Simulation summary

crystal; symmetry; theory; mean Al-site bond distance (CN = 4) [Å]
monoclinic Al4PAsSb2; Cm; PBEsol; 2.544